Simulation summary

HSE06 with spin-orbit coupling predicts that ScTe2 [Immm] has a HSE06 band gap reduction due to spin-orbit coupling of 0.00 eV.

HSE06 with spin-orbit coupling predicts that LaCF [C2/m] has a HSE06 band gap reduction due to spin-orbit coupling of 0.00 eV.